Simulation summary

When the (001) surface of magnesium molybdenum oxide (Mg$_3$Mo$_7$O$_{24}$) (space group P2$_1$) (on: anion) is calculated with r2SCAN+U, the ΔE$_{ads}$ (CH$_3$, anion site) is -1.16 eV.